cyclo[CH2CH2CH2CH2CH2]_ads → cyclo[CH2CH2CH2CH2CH]_ads + H_ads at the rhodium (100) surface
functional: optB88-vdW//rev-vdW-DF2
remark: not checked against measurements
reaction energy E_rxn, non-interacting separate adsorbates: -0.02 eV

the reaction CCHCHCO* → CHCHC* + CO* on Pt(111)
functional: optB88-vdW//rev-vdW-DF2
remark: not checked against measurements
reaction energy E_rxn, non-interacting separate adsorbates: -0.28 eV

Ge(110), with one H on each top Ge atom, etch step (*Ge)(*GeH)GeBr2 → the surface without it + GeBr2(g) (GeBr2 leaving; once the site has reacted with 1 HBr), 1.36 nm² cell
functional: rev-vdW-DF2//r²SCAN+rVV10
remark: not checked against measurements
ΔEr with products still adsorbed: -0.31 eV

hydroxylated wurtzite ZnO(0001), OH_br density = 5.6 nm⁻² (br = bridging), reaction OH* + MeOH → OMe* + H2O (surface group's replacement), surface cell area 1.08 nm²
functional: rev-vdW-DF2//r²SCAN+rVV10
remark: not checked against measurements; the polar slab has an unscreened field; the product isn't quite the equation's
reaction energy from separated reactants to separated products: 0.07 eV
energy change from separated reactants to products still adsorbed on the surface: -1.17 eV
energy cost of desorbing the gaseous product from the surface: 1.24 eV

adsorbed CHCCHCCF2 → adsorbed CCCHCCF2 + adsorbed H on θ-CuAl2(101) with Al/Cu termination
functional: RPBE//rev-vdW-DF2
remark: not checked against measurements
reaction energy E_rxn, non-interacting separate adsorbates: 0.20 eV

splitting of SiH2SiH2* into 2 SiH2* on the silicon-terminated (210) plane of HfSi (b the shortest axis, a the longest)
functional: rev-vdW-DF2
remark: not checked against measurements
reaction energy E_rxn, non-interacting separate adsorbates: 0.24 eV

bare β-Si3N4(0001), reaction AlMe2* → AlMe* + Me* (further dissociation; following AlMe3 → AlMe2* + Me*; the grafted Al is bonded to three N and one Si of the surface), 1.50 nm² surface cell
functional: r²SCAN+rVV10
remark: not checked against measurements; a ligand had already left the adsorbed group, unlike in the equation; the starting fragment isn't quite the equation's
energy of reaction: 0.31 eV
reaction energy (to the product, at the best site found): -1.25 eV

C2H4* → 2 CH2* on Hf/N-terminated HfN(100)
functional: r²SCAN+rVV10//rev-vdW-DF2
remark: not checked against measurements
reaction energy E_rxn, non-interacting separate adsorbates: 0.55 eV

LaAlO3 in the amorphous state, reaction Al-O + H2O → Al-OH + H-O of one molecule with one Al-O bond, single representative site, bond length 1.75 Å, nearest neighbors 4 O for the attacked Al and 2 Al and 2 La for the leaving O, whose other bonds lie at 85°, 121° and 126° to the breaking bond
functional: PBE0-D3(BJ) on r²SCAN+rVV10 geometries
remark: the same calculation in r2SCAN+rVV10 missed its lab check on reaction energies; a learned potential made the glass; other bonds change too; the search is unsure in glasses with a metal
ΔE_rxn (vs. free molecule + empty glass, negative = favourable): 0.26 eV

the reaction Zr(CH3O)(MeCp)(CH3)* → Zr(CH3O)(MeCp)* + CH3* on Al-terminated D023-ZrAl3(110)
functional: RPBE//rev-vdW-DF2
remark: this method puts whole depositions too far uphill
reaction energy E_rxn, non-interacting separate adsorbates: -0.48 eV

the reaction CH3CHC* → CH2CHC* + H* on Al-terminated Ni2Al3(10-11)
functional: RPBE//rev-vdW-DF2
remark: not checked against measurements
reaction energy E_rxn, non-interacting separate adsorbates: 0.11 eV

the reaction CH3OH* → CH3* + OH* on Mo(110) precovered with 12.5 CO per nm², 1.12 nm² cell
functional: optB88-vdW//rev-vdW-DF2
remark: not checked against measurements
reaction energy E_rxn, non-interacting separate adsorbates: -0.39 eV

reaction Al(iPr-amd)(CH3)2* → Al(iPr-amd)(CH3)* + CH3* on Al/Cu-terminated η2-CuAl(001) (axes b < c < a), iPr-amd: N,N'-diisopropylacetamidinate
functional: optB88-vdW//rev-vdW-DF2
remark: this method puts whole depositions too far uphill
reaction energy E_rxn, non-interacting separate adsorbates: -0.95 eV

F-covered Ru(10-10) (1.1 F atoms per nm² on the terrace), etch step *RuO + *F → RuOF(g) (the Ru is an adatom, and takes F from the terrace), surface unit cell of 0.92 nm²
functional: r²SCAN+rVV10
remark: not checked against measurements; its electronic state is in doubt; r2SCAN+rVV10's magnetism here may be an artefact; the product is barely a minimum
ΔE_rxn before desorption of the products: 0.34 eV

surface reaction CH3CH(CH3)NCHCHNC(CH3)CH3(ads) + O(ads) → CH3CH(CH3)NCHCNC(CH3)CH3(ads) + OH(ads) on Ni(111)
functional: rev-vdW-DF2
remark: not checked against measurements
reaction energy E_rxn, non-interacting separate adsorbates: 0.00 eV

Si(110) surface with each topmost Si atom bonded to one H atom, etch step (*Si)(*SiH)2Si• + SF4(g) → (*Si)(*SiH)2SiF + SF3(g) (the dangling bond taking F from SF4), 1.25 nm² supercell
functional: HSE06-D3(BJ)//r²SCAN+rVV10
remark: not checked against measurements; a structure isn't fully relaxed
reaction energy from separated reactants to separated products: -1.63 eV